DFT results

LDA predicts that CaMo$_2$As$_2$ [I4/mmm, #139] has a density of states within about 0.2 eV of the Fermi level of 0.696 states/eV per atom.

LDA predicts that 3C-metallic silver (at 9 GPa) has a density of states within about 0.2 eV of the Fermi level of 0.242 states/eV per atom and a mean Fermi velocity of 14.92 10⁵ m/s.